With PBEsol on r2SCAN+rVV10 geometries, we obtain for I41/amd TiO2 (anatase) as a freestanding (001) slab 6 cation layers thick (2×2 cell, with 3 NH3 taken up on each face per 57 Å² cell) (remark: not checked against measurements; these methods wrongly put other TiO2 phases below rutile) a 0 K formation energy E_f relative to bulk rutile (P42/mnm) and NH3(g) of 47.9 meV per cation and a ΔE_bulk of the parent crystal vs. rutile (P42/mnm) of -63.4 meV per cation.